Computed values

r²SCAN+rVV10 run on C20 F14 S2 (C2/m) finished: S-site V_zz = 19.9 ×10²¹ V/m², η of the EFG at S = 0.98, unsigned quadrupole coupling constant (QCC) of S = 33.5 MHz, S NQR frequency ν_NQR (highest line) = 19.2 MHz